Relaxed structures from a DFT study of Cr on Mo's site beside an adatom of H in free-standing monolayer 2H-MoSe2

They can include metastable forms and reference structures, such as a clean host or a free molecule. Learned potentials proposed many of the starting structures, and made any amorphous part.

A slab (CrHMo35Se72, charge +2, net moment 1 μB), relaxed in r2SCAN+rVV10:
109
Lattice="19.822 0 0 -9.911 17.1663 0 0 0 19" pbc="T T F"
Se 6.612 1.906 7.743
Se 9.914 1.906 7.748
Se 1.653 4.763 7.75
Se 4.956 4.767 7.744
Se 8.261 4.769 7.742
Se 11.566 4.762 7.747
Se -3.301 7.621 7.748
Se 0 7.624 7.747
Se 3.306 7.628 7.746
Se 6.61 7.626 7.743
Se 9.909 7.626 7.743
Se 13.216 7.627 7.744
Se -4.96 10.489 7.743
Se -1.65 10.49 7.744
Se 1.658 10.487 7.747
Se 11.562 10.487 7.747
Se -6.613 13.359 7.75
Se -3.302 13.351 7.744
Se 0.004 13.352 7.75
Se -4.959 16.212 7.743
Se -1.649 16.216 7.745
Se -0.001 1.857 7.823
Se 3.305 1.913 7.751
Se 13.223 1.904 7.77
Se 16.525 1.889 7.806
Se -1.646 4.761 7.76
Se 14.867 4.76 7.759
Se 4.959 10.489 7.756
Se 8.257 10.491 7.754
Se 3.312 13.354 7.764
Se 6.609 13.354 7.776
Se 9.9 13.352 7.766
Se -8.307 16.241 7.821
Se 1.663 16.213 7.76
Se 4.971 16.212 7.805
Se 8.298 16.236 7.869
Mo 3.326 0.011 9.416
Mo 6.606 -0.001 9.404
Mo 9.912 -0.001 9.409
Mo 13.207 0.003 9.439
Mo -1.65 2.876 9.441
Mo 1.669 2.871 9.425
Mo 4.964 2.861 9.407
Mo 8.259 2.863 9.403
Mo 11.56 2.86 9.415
Mo 14.862 2.868 9.437
Mo -3.303 5.719 9.416
Mo 0.008 5.721 9.414
Mo 3.307 5.722 9.407
Mo 6.608 5.719 9.403
Mo 9.914 5.718 9.403
Mo 13.211 5.724 9.408
Mo -4.953 8.58 9.403
Mo -1.651 8.583 9.405
Mo 1.652 8.579 9.406
Mo 4.961 8.576 9.407
Mo 8.259 8.58 9.406
Mo 11.561 8.577 9.403
Mo -6.609 11.446 9.406
Mo -3.306 11.441 9.402
Mo 0.004 11.44 9.405
Mo 3.304 11.44 9.414
Mo 6.608 11.437 9.425
Mo 9.914 11.433 9.415
Mo -4.954 14.306 9.407
Mo -1.653 14.309 9.404
Mo 1.651 14.303 9.417
Mo 4.957 14.292 9.444
Mo 11.563 14.287 9.424
Cr 0.01 0.017 9.458
Mo 8.256 14.267 9.456
Mo 6.599 17.161 9.5
Se -8.257 16.232 11.047
Se 0.019 1.885 11.063
Se 3.322 1.916 11.079
Se 6.615 1.906 11.065
Se 9.903 1.908 11.069
Se 13.198 1.919 11.092
Se 16.513 1.987 11.114
Se -1.641 4.792 11.087
Se 1.661 4.778 11.079
Se 4.961 4.769 11.066
Se 8.261 4.769 11.063
Se 11.559 4.772 11.069
Se 14.856 4.791 11.08
Se -3.302 7.634 11.067
Se 0 7.634 11.067
Se 3.306 7.628 11.066
Se 6.611 7.621 11.066
Se 9.911 7.623 11.064
Se 13.215 7.633 11.064
Se -4.956 10.488 11.063
Se -1.653 10.492 11.063
Se 1.65 10.482 11.068
Se 4.951 10.475 11.074
Se 8.263 10.474 11.075
Se 11.572 10.477 11.067
Se -6.596 13.349 11.075
Se -3.3 13.347 11.063
Se -0.008 13.346 11.067
Se 3.287 13.332 11.085
Se 6.598 13.322 11.11
Se 9.931 13.313 11.097
Se -4.945 16.208 11.073
Se -1.655 16.214 11.065
Se 1.63 16.207 11.082
Se 4.878 16.17 11.121
Se 8.454 16.152 11.133
H 6.949 16.934 11.258

A slab (CrHMo35Se72, charge +2, net moment 3 μB), relaxed in r2SCAN+rVV10:
109
Lattice="19.822 0 0 -9.911 17.1663 0 0 0 19" pbc="T T F"
Se 3.34 1.928 7.177
Se 6.632 1.912 7.21
Se 9.92 1.909 7.233
Se 0.006 1.982 7.154
Se -1.667 4.782 7.225
Se 1.667 4.805 7.199
Se 4.973 4.786 7.21
Se 8.27 4.774 7.225
Se 11.564 4.765 7.241
Se 14.856 4.755 7.244
Se -3.313 7.626 7.236
Se -0.003 7.639 7.222
Se 3.311 7.645 7.221
Se 6.614 7.635 7.233
Se 9.91 7.63 7.241
Se 13.209 7.625 7.236
Se -4.963 10.483 7.236
Se -1.652 10.49 7.23
Se 1.655 10.494 7.239
Se 11.547 10.487 7.244
Se -6.603 13.33 7.225
Se -3.296 13.343 7.222
Se 0.006 13.351 7.239
Se -8.191 16.179 7.154
Se -4.915 16.206 7.199
Se -1.634 16.21 7.222
Se 13.217 1.904 7.262
Se 16.508 1.858 7.284
Se 4.957 10.494 7.252
Se 8.258 10.493 7.262
Se 6.598 13.347 7.301
Se 3.311 13.355 7.27
Se 9.864 13.366 7.284
Se 1.656 16.211 7.252
Se 4.948 16.205 7.301
Se 8.297 16.234 7.517
Cr 0.243 0.139 8.689
Mo 3.334 0.013 8.832
Mo 1.679 2.879 8.832
Mo 6.624 0.003 8.871
Mo 9.907 0.004 8.897
Mo 13.194 0.004 8.933
Mo -1.654 2.88 8.886
Mo 4.97 2.869 8.859
Mo 8.264 2.867 8.884
Mo 11.559 2.861 8.906
Mo 14.868 2.862 8.925
Mo 0.004 5.726 8.873
Mo 3.316 5.733 8.871
Mo 6.616 5.722 8.884
Mo 9.911 5.721 8.896
Mo 13.212 5.724 8.902
Mo 16.507 5.714 8.895
Mo -1.655 8.582 8.889
Mo 1.652 8.579 8.888
Mo 4.957 8.576 8.896
Mo 8.258 8.578 8.906
Mo 11.564 8.579 8.902
Mo 14.859 8.578 8.896
Mo -3.305 11.441 8.889
Mo -0.004 11.441 8.895
Mo 3.299 11.436 8.913
Mo 6.601 11.424 8.933
Mo 9.914 11.444 8.925
Mo 13.203 11.437 8.896
Mo -8.243 14.292 8.886
Mo -4.95 14.305 8.873
Mo -1.655 14.307 8.888
Mo 1.643 14.304 8.913
Mo 8.21 14.227 9.022
Mo 4.945 14.298 8.96
Mo 6.516 17.162 9.022
Se 0.016 1.868 10.446
Se -8.284 16.245 10.446
Se 3.314 1.913 10.504
Se 6.608 1.911 10.532
Se -1.642 4.783 10.544
Se 1.665 4.763 10.518
Se 4.959 4.766 10.532
Se 0 7.624 10.543
Se 3.301 7.62 10.548
Se -6.589 13.352 10.544
Se -3.308 13.353 10.543
Se -4.953 16.226 10.519
Se -1.66 16.214 10.548
Se 9.898 1.912 10.557
Se 13.197 1.924 10.581
Se 16.523 1.942 10.604
Se 8.258 4.767 10.551
Se 11.556 4.772 10.561
Se 14.86 4.782 10.57
Se -3.305 7.628 10.551
Se 6.605 7.614 10.557
Se 9.912 7.621 10.561
Se 13.214 7.628 10.563
Se -4.956 10.489 10.551
Se -1.657 10.487 10.551
Se 1.639 10.476 10.558
Se 4.937 10.459 10.575
Se 8.265 10.466 10.581
Se 11.572 10.477 10.57
Se -0.019 13.346 10.558
Se 3.269 13.331 10.588
Se 6.548 13.272 10.635
Se 9.944 13.337 10.604
Se 1.616 16.211 10.575
Se 4.858 16.2 10.635
Se 8.132 16.139 10.791
H 7.23 15.615 11.846

A slab (CrHMo35Se72, charge +2, net moment 3 μB), relaxed in r2SCAN+rVV10:
109
Lattice="19.822 0 0 -9.911 17.1663 0 0 0 19" pbc="T T F"
Se 13.188 1.913 7.644
Se 16.481 1.928 7.616
Se -0.006 1.974 7.61
Se -1.668 4.802 7.637
Se 14.847 4.787 7.644
Se 4.918 16.208 7.637
Se 8.198 16.182 7.61
Se 3.306 1.849 7.736
Se 6.599 1.903 7.702
Se 9.898 1.91 7.667
Se 4.962 4.75 7.686
Se 1.667 4.777 7.666
Se 8.255 4.766 7.678
Se 11.548 4.775 7.658
Se -3.311 7.644 7.655
Se 0.004 7.636 7.659
Se 3.313 7.623 7.674
Se 6.613 7.625 7.674
Se 9.91 7.632 7.678
Se 13.205 7.637 7.667
Se -4.958 10.494 7.688
Se -1.654 10.493 7.673
Se 1.654 10.488 7.665
Se 4.964 10.483 7.674
Se 8.277 10.492 7.686
Se 11.561 10.498 7.702
Se -0.004 13.35 7.673
Se 3.299 13.343 7.659
Se 6.606 13.332 7.666
Se -6.596 13.351 7.747
Se -3.31 13.354 7.711
Se 9.961 13.377 7.736
Se -4.951 16.201 7.747
Se -1.658 16.211 7.688
Se 1.634 16.21 7.655
Se -8.3 16.235 7.994
Cr 19.569 0.145 9.163
Mo 9.916 0.004 9.33
Mo 13.196 0.004 9.306
Mo 16.483 0.017 9.275
Mo 1.653 2.885 9.335
Mo 8.261 2.86 9.343
Mo 11.555 2.868 9.317
Mo 14.848 2.87 9.295
Mo 18.136 2.881 9.275
Mo -0.004 5.723 9.312
Mo 3.313 5.713 9.336
Mo 6.608 5.723 9.34
Mo 9.909 5.722 9.331
Mo 13.203 5.723 9.317
Mo 16.505 5.734 9.306
Mo -1.653 8.578 9.322
Mo 1.655 8.581 9.325
Mo 4.964 8.577 9.334
Mo 8.258 8.58 9.34
Mo 11.563 8.58 9.343
Mo 14.865 8.575 9.33
Mo -3.296 11.433 9.349
Mo 0.005 11.44 9.33
Mo 3.305 11.441 9.325
Mo 6.619 11.439 9.336
Mo -1.64 14.302 9.349
Mo 1.655 14.307 9.322
Mo 4.951 14.306 9.312
Mo 8.238 14.29 9.335
Mo 6.628 0.002 9.372
Mo 4.949 2.858 9.369
Mo 9.91 11.449 9.369
Mo 13.222 11.423 9.372
Mo -4.94 14.295 9.407
Mo -8.201 14.218 9.48
Mo -6.504 17.157 9.48
Se -0.023 1.898 10.906
Se 16.497 1.918 10.945
Se 8.255 16.235 10.906
Se 6.626 1.923 11.021
Se 9.924 1.911 10.991
Se 13.209 1.912 10.966
Se -1.671 4.769 10.957
Se 1.642 4.79 10.988
Se 4.961 4.78 11.01
Se 8.265 4.772 10.997
Se 11.562 4.767 10.984
Se 14.859 4.769 10.966
Se -3.302 7.62 10.982
Se -0.001 7.625 10.979
Se 3.304 7.63 10.989
Se 6.607 7.628 11.001
Se 9.91 7.62 10.997
Se 13.216 7.614 10.991
Se -4.934 10.453 11.01
Se -1.636 10.473 10.993
Se 1.658 10.486 10.987
Se 4.955 10.488 10.989
Se 8.251 10.477 11.01
Se 11.558 10.465 11.021
Se -3.259 13.324 11.027
Se 0.022 13.344 10.993
Se 6.582 13.348 10.988
Se 3.306 13.353 10.979
Se -1.61 16.211 11.01
Se 1.659 16.214 10.982
Se 4.945 16.227 10.957
Se 3.294 1.936 11.055
Se -6.53 13.253 11.09
Se 9.88 13.344 11.055
Se -4.832 16.193 11.09
H -9.167 16.732 11.225
Se -7.89 15.998 11.39

A slab (CrHMo35Se72, charge +2, net moment 5 μB), relaxed in r2SCAN+rVV10:
109
Lattice="19.822 0 0 -9.911 17.1663 0 0 0 19" pbc="T T F"
Se 16.49 1.928 7.636
Se -0.016 2.065 7.589
Se 6.588 1.895 7.738
Se 9.888 1.905 7.697
Se 13.19 1.914 7.676
Se 4.952 4.746 7.715
Se -1.676 4.845 7.65
Se 1.672 4.806 7.688
Se 8.247 4.762 7.711
Se 11.546 4.77 7.692
Se 14.843 4.788 7.672
Se 3.313 7.635 7.703
Se 6.61 7.62 7.71
Se 9.904 7.626 7.711
Se 13.203 7.64 7.698
Se -3.31 7.657 7.681
Se 0.003 7.654 7.684
Se -4.953 10.491 7.72
Se -1.651 10.506 7.702
Se 1.658 10.497 7.697
Se 4.961 10.482 7.705
Se 8.274 10.487 7.725
Se 11.571 10.486 7.739
Se 6.602 13.32 7.688
Se -3.31 13.356 7.75
Se -0.006 13.354 7.704
Se 3.302 13.351 7.694
Se -1.666 16.213 7.725
Se 1.638 16.211 7.69
Se 4.928 16.206 7.667
Se 8.212 16.173 7.656
Se 3.287 1.842 7.77
Se -6.592 13.34 7.773
Se 9.956 13.349 7.786
Se -4.973 16.192 7.786
Se -8.358 16.22 8.079
Cr 19.533 0.288 9.168
Mo 13.207 0.007 9.337
Mo 16.48 0.029 9.304
Mo 1.633 2.912 9.35
Mo 11.546 2.858 9.348
Mo 14.862 2.868 9.32
Mo 18.124 2.936 9.291
Mo -0.004 5.743 9.336
Mo 13.204 5.728 9.347
Mo 16.499 5.748 9.331
Mo 4.965 14.304 9.345
Mo 9.915 0.004 9.364
Mo 4.939 2.857 9.399
Mo 8.255 2.858 9.376
Mo 3.312 5.727 9.365
Mo 6.595 5.713 9.373
Mo 9.905 5.716 9.364
Mo -1.651 8.593 9.351
Mo 1.652 8.589 9.355
Mo 4.961 8.579 9.367
Mo 8.255 8.575 9.375
Mo 11.559 8.567 9.378
Mo 14.869 8.573 9.361
Mo -6.584 11.415 9.41
Mo -3.295 11.43 9.384
Mo 0.009 11.446 9.363
Mo 3.308 11.447 9.358
Mo 6.604 11.435 9.371
Mo 9.918 11.418 9.409
Mo 8.225 14.246 9.368
Mo -4.945 14.285 9.445
Mo -1.636 14.306 9.385
Mo 1.651 14.307 9.355
Mo -3.299 17.161 9.409
Mo -8.174 14.167 9.534
Mo -6.531 17.142 9.513
Se -0.045 1.96 10.935
Se 8.281 16.226 10.928
Se 9.916 1.908 11.027
Se 13.216 1.916 10.993
Se 16.513 1.925 10.972
Se -1.676 4.802 10.988
Se 1.639 4.805 11.013
Se 4.948 4.775 11.043
Se 8.257 4.769 11.03
Se 11.563 4.762 11.012
Se 14.859 4.768 10.991
Se -3.298 7.627 11.012
Se -0.003 7.636 11.009
Se 3.301 7.637 11.023
Se 6.603 7.621 11.033
Se 9.904 7.612 11.034
Se 13.218 7.613 11.025
Se -4.925 10.444 11.048
Se -1.632 10.482 11.029
Se 1.661 10.492 11.02
Se 4.949 10.486 11.027
Se 8.243 10.469 11.046
Se 0.022 13.347 11.03
Se 6.579 13.341 11.034
Se 3.309 13.361 11.01
Se -1.616 16.214 11.045
Se 1.667 16.217 11.013
Se 4.961 16.229 10.99
Se 3.267 1.934 11.074
Se 6.613 1.92 11.053
Se 11.569 10.449 11.059
Se -3.255 13.325 11.061
Se 9.864 13.314 11.087
Se -4.856 16.189 11.126
Se -6.512 13.229 11.151
H -9.241 16.641 11.162
Se -7.932 15.982 11.411

A slab (CrHMo35Se72, charge +2, net moment 1 μB), relaxed in r2SCAN+rVV10:
109
Lattice="19.822 0 0 -9.911 17.1663 0 0 0 19" pbc="T T F"
Se 3.314 1.913 7.201
Se 6.611 1.906 7.195
Se 9.907 1.908 7.195
Se 13.211 1.909 7.207
Se 16.509 1.913 7.2
Se -1.649 4.765 7.202
Se 1.654 4.767 7.196
Se 4.957 4.77 7.195
Se 8.261 4.769 7.193
Se 11.56 4.766 7.195
Se 14.859 4.77 7.199
Se -3.305 7.623 7.196
Se -0.002 7.627 7.197
Se 3.305 7.628 7.195
Se 6.608 7.624 7.195
Se 9.908 7.627 7.194
Se 13.215 7.629 7.194
Se -4.96 10.49 7.196
Se -1.651 10.49 7.195
Se 1.653 10.488 7.196
Se 4.953 10.485 7.199
Se 8.259 10.486 7.206
Se 11.563 10.482 7.199
Se -3.305 13.349 7.197
Se 6.6 13.334 7.196
Se 9.912 13.337 7.199
Se -6.608 13.355 7.202
Se -0.001 13.352 7.196
Se 3.309 13.354 7.208
Se -4.956 16.213 7.197
Se -1.652 16.213 7.195
Se 1.648 16.212 7.199
Se 4.938 16.213 7.197
Se 0.009 1.873 7.25
Se -8.285 16.237 7.251
Se 8.306 16.24 7.337
Mo 3.323 0.01 8.868
Mo 6.609 -0.001 8.856
Mo 9.909 0.002 8.856
Mo 16.425 0.04 8.88
Cr 0.093 0.054 8.89
Mo 1.671 2.873 8.868
Mo 4.966 2.866 8.858
Mo 8.257 2.864 8.854
Mo 11.556 2.86 8.858
Mo 14.866 2.871 8.867
Mo 18.159 2.867 8.869
Mo 0.005 5.721 8.859
Mo 3.305 5.724 8.856
Mo 6.609 5.718 8.854
Mo 9.912 5.721 8.854
Mo 13.208 5.725 8.856
Mo 16.514 5.716 8.859
Mo -4.955 8.582 8.855
Mo -1.656 8.582 8.855
Mo 1.652 8.578 8.855
Mo 4.957 8.578 8.856
Mo 8.257 8.577 8.858
Mo 11.562 8.574 8.856
Mo -3.306 11.44 8.855
Mo 0.002 11.444 8.855
Mo 3.303 11.44 8.859
Mo 6.599 11.434 8.866
Mo 9.92 11.435 8.866
Mo 13.21 11.442 8.859
Mo 8.249 14.203 8.88
Mo -4.953 14.308 8.859
Mo -1.655 14.307 8.855
Mo 1.648 14.306 8.859
Mo 4.968 14.311 8.869
Mo 11.562 14.291 8.868
Mo 3.292 17.163 8.867
Se 8.312 16.242 10.325
Se 0.017 1.902 10.503
Se 3.325 1.919 10.527
Se 6.614 1.907 10.517
Se 9.904 1.909 10.517
Se 13.202 1.915 10.52
Se 16.501 1.934 10.543
Se -1.649 4.777 10.523
Se 1.658 4.779 10.525
Se 4.959 4.773 10.517
Se 8.261 4.769 10.515
Se 11.558 4.768 10.517
Se 14.855 4.781 10.521
Se -3.305 7.628 10.516
Se -0.003 7.632 10.516
Se 3.304 7.629 10.517
Se 6.607 7.621 10.517
Se 9.909 7.624 10.517
Se 13.216 7.629 10.516
Se -4.957 10.488 10.516
Se -1.651 10.49 10.514
Se 1.649 10.486 10.516
Se 4.946 10.477 10.522
Se 8.26 10.475 10.52
Se 11.57 10.473 10.521
Se -6.599 13.349 10.523
Se -3.302 13.347 10.515
Se -0.005 13.35 10.516
Se 3.3 13.349 10.517
Se 6.586 13.319 10.545
Se 9.927 13.319 10.542
Se -8.255 16.23 10.502
Se -4.943 16.211 10.525
Se -1.652 16.213 10.516
Se 1.636 16.21 10.522
Se 4.918 16.208 10.546
H 8.324 16.248 11.807

A slab (CrHMo35Se72, net moment 1 μB), relaxed in r2SCAN+rVV10:
109
Lattice="19.822 0 0 -9.911 17.1663 0 0 0 19" pbc="T T F"
Se 0.002 1.933 7.215
Se 3.316 1.913 7.22
Se 6.619 1.907 7.236
Se 1.654 4.792 7.225
Se 4.962 4.777 7.235
Se 8.266 4.771 7.249
Se -0.004 7.633 7.249
Se 3.306 7.639 7.245
Se -3.301 13.345 7.25
Se -8.235 16.2 7.215
Se -4.933 16.201 7.225
Se -1.642 16.209 7.245
Se 9.92 1.907 7.254
Se 13.221 1.904 7.277
Se 16.51 1.873 7.304
Se -1.66 4.763 7.26
Se 11.567 4.767 7.263
Se 14.866 4.758 7.273
Se -3.307 7.626 7.261
Se 6.612 7.636 7.253
Se 9.913 7.632 7.263
Se 13.214 7.628 7.266
Se -4.96 10.488 7.261
Se -1.653 10.489 7.255
Se 1.655 10.495 7.255
Se 4.96 10.497 7.264
Se 8.261 10.496 7.277
Se 11.555 10.494 7.273
Se -6.616 13.346 7.26
Se 0.006 13.351 7.255
Se 3.315 13.357 7.277
Se 6.62 13.366 7.307
Se 9.878 13.36 7.304
Se 1.661 16.211 7.265
Se 4.975 16.215 7.307
Se 8.314 16.243 7.435
Cr 0.157 0.09 8.772
Mo 9.909 -0.001 8.911
Mo 13.204 0 8.938
Mo 1.664 2.885 8.871
Mo 4.963 2.864 8.884
Mo 8.261 2.86 8.902
Mo 11.561 2.861 8.922
Mo 14.863 2.861 8.944
Mo 18.16 2.861 8.923
Mo -3.303 5.722 8.923
Mo 0.005 5.723 8.902
Mo 3.305 5.726 8.894
Mo 6.608 5.722 8.902
Mo 9.911 5.721 8.915
Mo 13.214 5.721 8.924
Mo -4.955 8.583 8.92
Mo -1.652 8.582 8.912
Mo 1.652 8.583 8.906
Mo 4.955 8.581 8.911
Mo 8.259 8.58 8.922
Mo 11.563 8.581 8.924
Mo -6.606 11.443 8.922
Mo -3.304 11.442 8.912
Mo 0 11.443 8.912
Mo 3.302 11.441 8.922
Mo 6.602 11.433 8.938
Mo 9.91 11.441 8.944
Mo -4.952 14.308 8.902
Mo -1.651 14.304 8.907
Mo 1.649 14.303 8.923
Mo 11.559 14.295 8.923
Mo -6.579 17.163 8.871
Mo -3.299 17.164 8.895
Mo 16.482 0.002 9.014
Mo 4.95 14.301 8.956
Mo 8.244 14.271 9.013
Se 0.02 1.856 10.493
Se 3.305 1.907 10.528
Se -8.291 16.254 10.493
Se 6.602 1.907 10.55
Se 9.901 1.906 10.569
Se 13.2 1.913 10.593
Se 16.521 1.939 10.617
Se -1.638 4.772 10.573
Se 1.658 4.763 10.553
Se 4.954 4.763 10.55
Se 8.254 4.764 10.563
Se 11.557 4.769 10.578
Se 14.865 4.779 10.587
Se -3.299 7.631 10.576
Se 0.003 7.626 10.564
Se 3.301 7.622 10.561
Se 6.602 7.62 10.569
Se 9.91 7.623 10.577
Se 13.216 7.629 10.58
Se -4.951 10.492 10.576
Se -1.652 10.489 10.57
Se 1.646 10.483 10.571
Se 4.943 10.471 10.581
Se 8.257 10.473 10.593
Se 11.573 10.483 10.587
Se -0.009 13.348 10.571
Se 3.283 13.339 10.591
Se 6.574 13.302 10.622
Se 9.941 13.337 10.618
Se -6.597 13.36 10.572
Se -3.304 13.355 10.564
Se -4.956 16.219 10.553
Se -1.659 16.213 10.562
Se 1.63 16.209 10.581
Se 4.897 16.207 10.622
Se 8.18 16.166 10.795
H 7.213 15.605 11.785

A slab (CrHMo35Se72, net moment 1 μB), relaxed in r2SCAN+rVV10:
109
Lattice="19.822 0 0 -9.911 17.1663 0 0 0 19" pbc="T T F"
Se 16.507 1.914 7.644
Se -1.654 4.791 7.646
Se 4.935 16.202 7.646
Se -0.001 1.929 7.655
Se 3.309 1.865 7.739
Se 6.597 1.904 7.702
Se 9.9 1.908 7.671
Se 13.202 1.908 7.652
Se 1.662 4.759 7.685
Se 4.954 4.755 7.696
Se 8.253 4.767 7.682
Se 11.555 4.773 7.666
Se 14.859 4.778 7.653
Se -3.306 7.64 7.662
Se 0.005 7.632 7.668
Se 3.309 7.625 7.68
Se 6.609 7.628 7.685
Se 9.909 7.635 7.682
Se 13.208 7.638 7.671
Se -4.959 10.499 7.684
Se -1.654 10.495 7.673
Se 1.654 10.489 7.672
Se 4.962 10.488 7.68
Se 8.269 10.497 7.696
Se 11.561 10.5 7.703
Se 3.304 13.345 7.668
Se 6.621 13.347 7.685
Se -6.618 13.369 7.74
Se -3.317 13.359 7.703
Se -0.006 13.35 7.673
Se 9.95 13.367 7.739
Se -4.976 16.213 7.739
Se -1.661 16.211 7.684
Se 1.642 16.209 7.662
Se 8.24 16.202 7.655
Se -8.315 16.245 7.901
Cr 19.656 0.095 9.228
Mo 9.914 0 9.328
Mo 13.208 -0.002 9.312
Mo 16.484 -0.001 9.297
Mo -1.669 2.891 9.297
Mo 8.262 2.862 9.342
Mo 11.56 2.861 9.319
Mo 14.857 2.866 9.303
Mo -3.306 5.728 9.312
Mo -0.004 5.724 9.323
Mo 3.305 5.724 9.344
Mo 6.608 5.721 9.344
Mo 9.91 5.722 9.333
Mo 13.212 5.724 9.319
Mo -4.954 8.581 9.329
Mo -1.651 8.584 9.324
Mo 1.653 8.583 9.33
Mo 4.955 8.583 9.339
Mo 8.26 8.582 9.344
Mo 11.563 8.58 9.342
Mo -3.299 11.439 9.343
Mo 0.002 11.443 9.329
Mo 3.304 11.443 9.33
Mo 6.606 11.441 9.344
Mo -1.645 14.303 9.343
Mo 1.652 14.303 9.323
Mo 4.951 14.307 9.323
Mo 1.663 2.866 9.357
Mo 4.957 2.861 9.371
Mo -6.598 11.432 9.363
Mo 9.911 11.442 9.372
Mo -4.948 14.301 9.39
Mo 8.26 14.292 9.357
Mo -3.288 17.164 9.363
Mo 3.355 0.004 9.456
Mo 11.583 14.259 9.456
Se -0.025 1.896 10.936
Se 8.257 16.239 10.936
Se 6.626 1.914 11.015
Se 9.922 1.907 10.987
Se 13.216 1.908 10.968
Se 16.509 1.912 10.951
Se -1.663 4.772 10.974
Se 1.641 4.783 10.998
Se 4.958 4.782 11.01
Se 8.265 4.77 10.997
Se 11.568 4.765 10.98
Se 14.866 4.766 10.968
Se -3.301 7.623 10.979
Se -0.003 7.629 10.982
Se 3.3 7.634 10.996
Se 6.606 7.63 10.999
Se 9.912 7.622 10.997
Se 13.22 7.619 10.987
Se -4.938 10.466 11.003
Se -1.642 10.481 10.99
Se 1.653 10.49 10.987
Se 4.949 10.491 10.996
Se 8.248 10.481 11.011
Se 11.565 10.471 11.016
Se -3.274 13.334 11.015
Se 0.013 13.347 10.99
Se 3.303 13.354 10.982
Se 6.589 13.353 10.998
Se -1.622 16.209 11.002
Se 1.659 16.213 10.979
Se 4.947 16.219 10.974
Se 3.304 1.939 11.052
Se -6.557 13.283 11.063
Se 9.883 13.335 11.052
Se -4.871 16.203 11.063
H -9.237 16.787 11.246
Se -7.956 16.037 11.356

A slab (CrHMo35Se72, net moment 3 μB), relaxed in r2SCAN+rVV10:
109
Lattice="19.822 0 0 -9.911 17.1663 0 0 0 19" pbc="T T F"
Se -8.138 16.151 7.144
Se -0.009 1.945 7.236
Se 3.331 1.914 7.225
Se 1.657 4.785 7.247
Se -4.891 16.193 7.23
Se 6.629 1.91 7.253
Se 9.918 1.909 7.278
Se 13.206 1.901 7.307
Se 16.497 1.878 7.341
Se -1.668 4.79 7.26
Se 4.963 4.783 7.256
Se 8.264 4.777 7.271
Se 11.561 4.771 7.288
Se 14.855 4.762 7.295
Se -3.311 7.629 7.281
Se 0 7.632 7.272
Se 3.307 7.639 7.269
Se 6.611 7.642 7.279
Se 9.908 7.639 7.286
Se 13.208 7.633 7.286
Se -4.954 10.483 7.279
Se -1.647 10.484 7.276
Se 1.657 10.492 7.283
Se 4.958 10.5 7.293
Se 8.256 10.506 7.307
Se 11.552 10.498 7.292
Se -6.597 13.328 7.274
Se -3.286 13.335 7.265
Se 0.013 13.344 7.281
Se 3.314 13.355 7.315
Se 6.613 13.377 7.346
Se 9.868 13.375 7.326
Se -1.627 16.203 7.264
Se 1.654 16.207 7.296
Se 4.941 16.207 7.334
Se 8.323 16.297 7.57
Cr 0.378 0.049 8.742
Mo 9.906 -0.001 8.938
Mo -1.682 2.916 8.931
Mo 1.673 2.867 8.881
Mo 4.967 2.864 8.898
Mo 8.261 2.865 8.924
Mo 11.552 2.864 8.949
Mo -3.307 5.725 8.941
Mo -0.002 5.717 8.92
Mo 3.304 5.726 8.916
Mo 6.608 5.726 8.925
Mo 9.907 5.728 8.938
Mo 13.208 5.73 8.946
Mo -4.957 8.584 8.941
Mo -1.651 8.58 8.934
Mo 1.653 8.579 8.932
Mo 4.953 8.582 8.938
Mo 8.257 8.586 8.948
Mo 11.559 8.588 8.945
Mo -6.6 11.436 8.94
Mo -3.298 11.437 8.932
Mo 0.001 11.438 8.938
Mo -8.243 14.302 8.923
Mo -4.933 14.302 8.913
Mo -1.645 14.299 8.929
Mo -6.539 17.156 8.866
Mo -3.28 17.162 8.91
Mo 14.843 2.868 8.971
Mo 3.3 11.435 8.955
Mo 6.595 11.438 8.97
Mo 9.915 11.451 8.965
Mo 1.643 14.3 8.956
Mo 4.941 14.307 9
Mo 3.274 17.163 8.976
Mo 8.238 14.263 9.055
Mo 6.477 17.161 9.065
Se -0.019 1.838 10.48
Se 3.314 1.894 10.537
Se -8.224 16.243 10.52
Se 6.604 1.907 10.567
Se 9.893 1.91 10.595
Se 13.185 1.919 10.624
Se 16.51 1.96 10.637
Se 1.656 4.743 10.565
Se -1.643 4.79 10.601
Se 4.953 4.76 10.57
Se 8.251 4.769 10.587
Se 11.552 4.777 10.601
Se 14.856 4.789 10.61
Se -3.303 7.633 10.596
Se 0.004 7.619 10.584
Se 3.3 7.615 10.588
Se 6.602 7.622 10.594
Se 9.908 7.63 10.601
Se 13.212 7.636 10.602
Se -4.948 10.491 10.598
Se -1.651 10.483 10.593
Se 1.642 10.475 10.6
Se 4.941 10.467 10.613
Se 8.262 10.482 10.616
Se 11.574 10.489 10.608
Se -3.299 13.349 10.583
Se -0.013 13.341 10.6
Se 3.274 13.33 10.626
Se -6.586 13.358 10.578
Se 9.956 13.351 10.635
Se -4.932 16.214 10.563
Se -1.657 16.208 10.586
Se 1.611 16.207 10.616
Se 6.569 13.299 10.663
Se 4.846 16.196 10.692
Se 8.158 16.182 10.806
H 7.269 15.619 11.856
